DFT results

| compound | space group | case | theory | paramagnetic DMFT Seebeck coefficient at 600 K [μV K⁻¹] |
|---|---|---|---|---|
| Fe3Co | #123 | double counting: fixed, kelvin: 600 | r2SCAN+DMFT at 600 K with a fixed double counting, paramagnetic, with an assumed rate for phonons | -1 |
| FeAlSi | #107 | - | r2SCAN+DMFT at 600 K with a fixed double counting, paramagnetic, with an assumed rate for phonons | -64 |